[rev-vdW-DF2] amorphous SiO2 with 4.1 OH per nm², band of the bend of OH bonded to Si (mixed with the motion of the slab's own bonds; the 3rd highest in wavenumber of 3 such; 2 modes per cell) at the reacting site after the step O-H* + O-MoOCl3* → (O)2MoOCl2* + HCl (earlier: MoOCl4 binds at O-H and loses Cl as HCl), 1.5 nm² cell (remark: not checked against measurements; one small patch, and a learned potential made the glass; the product may have lower forms): absolute IR intensity A per cell (E-field perpendicular to the surface) = 55 km/mol